Calculated properties

- zinc-blende GaAs (F-43m), N_As–Va_As center, charge 0, spin 1/2, about C1 symmetry, nucleus: As with 4 Ga at 2.44 to 2.56 Å, 2.56 Å from the atom with the most spin: r2SCAN on HSE06 geometries (remark: this charge is never the stable one; the sign means little, as η is near 1) ⁷⁵As NQCC 28.2 MHz